Computed values

Q: What does LAK on r2SCAN geometries give for an O atom (bonded to 1 In and 2 Ga; 3.82 Å from the defect) at interstitial H (charge +1; as a hydroxyl; nearest metals Ga at 2.3 Å, Ga at 2.5 Å, Ga at 2.6 Å, Ga at 3.0 Å and Ga at 3.2 Å) in amorphous In-Ga oxide (In:Ga = 1:5) (remark: such values missed their lab check; a learned potential made the glass)?
A: The ¹⁷O quadrupolar coupling constant C_Q is 4.61 MHz.

Q: What does r2SCAN with semicore states give for an O atom (bonded to 1 In and 2 Ga at 1.85 to 2.22 Å) in amorphous ternary oxide containing indium and gallium in a mole ratio of 1 to 2 (pristine, quenched model 8) (remark: such values missed their lab check; a learned potential made the glass)?
A: The ¹⁷O quadrupolar coupling constant C_Q is 5.71 MHz.

Q: What does r²SCAN give for an O atom (bonded to 1 Ga and 2 Zn; 3.46 Å from the defect) at an O vacancy holding one H (charge +1; as H on metal; the missing O was bonded to 2 Ga and 2 Zn; nearest metals Ga at 1.8 Å, Ga at 2.1 Å, Zn at 2.4 Å, Zn at 2.4 Å and Zn at 3.5 Å) in amorphous ternary oxide containing gallium and zinc in a mole ratio of 1 to 1 (remark: such values missed their lab check; a learned potential made the glass)?
A: The ¹⁷O quadrupolar coupling constant C_Q is 5.13 MHz and the η_Q is 0.42.

Q: What does r2SCAN with semicore states give for an O atom (bonded to 3 In at 2.11 to 2.20 Å) in amorphous oxide with a metal composition of In:Ga:Zn = 3:2:1 (pristine, quenched model 8) (remark: such values missed their lab check; a learned potential made the glass)?
A: The ¹⁷O quadrupolar coupling constant C_Q is 5.45 MHz.

Q: What does LAK on r2SCAN geometries give for an O atom (bonded to 2 Ga and 1 Zn; 2.49 Å from the defect) at interstitial H (charge -1; as H on metal; nearest metals Ga at 1.6 Å, Zn at 2.1 Å, Zn at 2.8 Å, Ga at 2.9 Å and Zn at 3.5 Å) in amorphous ternary oxide containing gallium and zinc in a mole ratio of 2 to 1 (remark: such values missed their lab check; a learned potential made the glass; usually not the lowest form at this charge; includes a lasting rearrangement of the glass)?
A: The ¹⁷O quadrupolar coupling constant C_Q is 4.96 MHz.

Q: What does r²SCAN give for an O atom (bonded to 3 In and 1 Ga; 2.69 Å from the defect) at an O vacancy holding two H (charge +2; as one H on metal and a hydroxyl; the missing O was bonded to 1 In and 2 Ga; nearest metals Ga at 1.8 Å, Ga at 2.0 Å, In at 2.6 Å, In at 3.3 Å and In at 3.3 Å) in amorphous ternary oxide containing indium and gallium in a mole ratio of 2 to 1 (remark: such values missed their lab check; a learned potential made the glass; includes a lasting rearrangement of the glass)?
A: The ¹⁷O quadrupolar coupling constant C_Q is -1.71 MHz and the η_Q is 0.49.

Q: What does HSE06 on r2SCAN geometries give for an O atom (bonded to 3 Ga; 3.67 Å from the defect) at an O vacancy (charge +2; the missing O was bonded to 3 Ga; nearest metals Ga at 1.9 Å, Ga at 1.9 Å, Ga at 2.0 Å, Ga at 3.1 Å and Ga at 3.2 Å) in am-Ga2O3 (remark: such values missed their lab check; a learned potential made the glass)?
A: The ¹⁷O quadrupolar coupling constant C_Q is 6.12 MHz.

Q: What does HSE06 on r2SCAN geometries give for an O atom (bonded to 1 Ga and 2 Zn; 3.08 Å from the defect) at interstitial H (charge -1; as H on metal; nearest metals Ga at 1.6 Å, Zn at 2.9 Å, Zn at 3.1 Å, Ga at 3.2 Å and Zn at 3.4 Å) in amorphous ternary oxide containing gallium and zinc in a mole ratio of 1 to 2 (remark: such values missed their lab check; a learned potential made the glass; usually not the lowest form at this charge; the sign means little, as η is near 1)?
A: The ¹⁷O quadrupolar coupling constant C_Q is 4.86 MHz.

Q: What does HSE06 on r2SCAN geometries give for an O atom (bonded to 2 In and 1 Ga; 2.80 Å from the defect) at interstitial H (charge +1; as a hydroxyl; nearest metals Ga at 2.4 Å, Ga at 2.4 Å, Ga at 2.7 Å, In at 3.1 Å and Ga at 3.1 Å) in amorphous In-Ga-Zn oxide (In:Ga:Zn = 1:4:1) (remark: such values missed their lab check; a learned potential made the glass)?
A: The ¹⁷O quadrupolar coupling constant C_Q is 5.35 MHz.